Simulation summary

(001) silicon with ZrO2 over an interlayer of SiO2, interstitial H (charge +1; 7.8 Å into the Si from the Si/SiO2 interface at the channel's lower face; nearest its centre are H at 0.0 Å, Si at 1.6 Å and Si at 1.6 Å) in a stack; PBEsol on HSE06 geometries (remark: atoms' shifts narrowly missed their lab check; one small model of the interface); initial-state contribution to the defect-induced Si 2p binding-energy shift of an atom 4.1 Å from the defect's center 0.26 eV
(001) silicon with Hf0.5Zr0.5O2 over an interlayer of SiO2, interstitial H (charge +1; 7.8 Å into the Si from the Si/SiO2 interface at the channel's lower face; nearest its centre are H at 0.0 Å, Si at 1.6 Å and Si at 1.6 Å) in a stack; PBEsol on HSE06 geometries (remark: atoms' shifts narrowly missed their lab check; one small model of the interface); mean defect-induced chemical shift of the silicon 2p binding energy (initial state, 2 atoms at 1.6 Å from the defect centre) 0.84 eV; mean defect-induced chemical shift of the silicon 2p binding energy (initial state, 3 atoms at 3.0 Å from the defect centre) 0.31 eV; mean defect-induced chemical shift of the silicon 2p binding energy (initial state, 3 atoms at 3.1 Å from the defect centre) 0.32 eV; initial-state contribution to the defect-induced Si 2p binding-energy shift of an atom 3.8 Å from the defect's center 0.26 eV; mean defect-induced chemical shift of the silicon 2p binding energy (initial state, 3 atoms at 3.9 Å from the defect centre) 0.25 eV; mean defect-induced chemical shift of the silicon 2p binding energy (initial state, 3 atoms at 4.0 Å from the defect centre) 0.25 eV
SiO2 on (001)-oriented Si, Si dangling bond (backed by three Si) (charge 0; spin moment 1 μB; 0.8 Å into the Si from the interface; nearest its centre are Si at 0.0 Å, Si at 2.3 Å and Si at 2.3 Å) in a stack; PBEsol on HSE06 geometries (remark: atoms' shifts narrowly missed their lab check; one small model of the interface); initial-state contribution to the defect-induced Si 2p binding-energy shift of an atom 3.6 Å from the defect's center 0.04 eV; initial-state contribution to the defect-induced O 1s binding-energy shift of an atom 3.7 Å from the defect's center 0.01 eV; initial-state contribution to the defect-induced O 1s binding-energy shift of an atom 3.8 Å from the defect's center -0.02 eV; initial-state contribution to the defect-induced Si 2p binding-energy shift of an atom 3.8 Å from the defect's center 0.02 eV; mean defect-induced chemical shift of the silicon 2p binding energy (initial state, 2 atoms at 3.9 Å from the defect centre) -0.01 eV; initial-state contribution to the defect-induced O 1s binding-energy shift of an atom 3.9 Å from the defect's center 0.00 eV
SiO2 over Si3N4, O vacancy (charge +2; 5.2 Å into the amorphous SiO2 from the interface; nearest its centre are Si at 2.2 Å, O at 2.2 Å and O at 2.3 Å) in a stack; PBEsol on HSE06 geometries (remark: atoms' shifts narrowly missed their lab check; one small model of the interface); initial-state contribution to the defect-induced Si 2p binding-energy shift of an atom 2.2 Å from the defect's center 2.92 eV; initial-state contribution to the defect-induced O 1s binding-energy shift of an atom 2.2 Å from the defect's center 2.78 eV; initial-state contribution to the defect-induced O 1s binding-energy shift of an atom 2.3 Å from the defect's center 1.64 eV; initial-state contribution to the defect-induced O 1s binding-energy shift of an atom 2.6 Å from the defect's center 2.52 eV; initial-state contribution to the defect-induced O 1s binding-energy shift of an atom 2.7 Å from the defect's center 1.35 eV; initial-state contribution to the defect-induced Si 2p binding-energy shift of an atom 2.7 Å from the defect's center 1.84 eV
SiO2/4H-SiC(11-20) interface, O vacancy (charge 0; 3.9 Å into the amorphous SiO2 from the interface; nearest its centre are Si at 1.3 Å, Si at 1.4 Å and O at 2.2 Å) in a stack; PBEsol on HSE06 geometries (remark: atoms' shifts narrowly missed their lab check; one small model of the interface); initial-state contribution to the defect-induced Si 2p binding-energy shift of an atom 4.0 Å from the defect's center -0.05 eV; initial-state contribution to the defect-induced O 1s binding-energy shift of an atom 4.0 Å from the defect's center -0.02 eV; initial-state contribution to the defect-induced O 1s binding-energy shift of an atom 4.1 Å from the defect's center 0.06 eV; initial-state contribution to the defect-induced O 1s binding-energy shift of an atom 4.2 Å from the defect's center -0.03 eV
SiO2/strained-Si0.75Ge0.25(110) (in-plane lattice constant of Si), interstitial H (charge +1; 4.9 Å into the amorphous SiO2 from the interface; nearest its centre are H at 0.0 Å, O at 1.0 Å and O at 1.6 Å) in a stack; PBEsol on HSE06 geometries (remark: atoms' shifts narrowly missed their lab check; one small model of the interface); initial-state contribution to the defect-induced Si 2p binding-energy shift of an atom 3.5 Å from the defect's center 0.73 eV; initial-state contribution to the defect-induced O 1s binding-energy shift of an atom 3.8 Å from the defect's center 0.69 eV; initial-state contribution to the defect-induced O 1s binding-energy shift of an atom 3.9 Å from the defect's center 0.79 eV
HfO2/SiO2 dielectric stack on the (001) surface of Si0.5Ge0.5 constrained in plane to the Si lattice constant, Si dangling bond (backed by one Ge, one O and one Si) with added Cl (charge 0; 0.2 Å into the Si0.5Ge0.5 from the Si0.5Ge0.5/SiO2 interface at the channel's upper face; nearest its centre are Cl at 1.0 Å, Si at 1.0 Å and O at 2.3 Å) in a stack; PBEsol on HSE06 geometries (remark: atoms' shifts narrowly missed their lab check; one small model of the interface; the alloy is an ordered stand-in); initial-state contribution to the defect-induced Si 2p binding-energy shift of an atom 1.0 Å from the defect's center 0.70 eV; initial-state contribution to the defect-induced O 1s binding-energy shift of an atom 2.3 Å from the defect's center 0.19 eV; initial-state contribution to the defect-induced Ge 2p binding-energy shift of an atom 2.7 Å from the defect's center 0.01 eV; initial-state contribution to the defect-induced Si 2p binding-energy shift of an atom 2.8 Å from the defect's center 0.03 eV; initial-state contribution to the defect-induced O 1s binding-energy shift of an atom 3.0 Å from the defect's center -0.07 eV; initial-state contribution to the defect-induced O 1s binding-energy shift of an atom 3.2 Å from the defect's center -0.08 eV